compound & system & method & remark & minimum In-In interatomic distance in the cluster [angstrom] & nearest-neighbour distance to surface N [angstrom] & Q_Bader of the cluster [e] & cluster-projected net spin moment, Hirshfeld scheme [μB] & E_adh (vs. isolated cluster at its as-adsorbed geometry, positive if bound) [eV] \\
\hline
3-atom In cluster on TiN(111) capped by 1 ML NH occupying the N sites of the following layer & minimum-energy surface-parallel geometry & r²SCAN+rVV10 & an idealized termination & 3.23 & 2.33 & 1.92 & 0.0 & 2.78 \\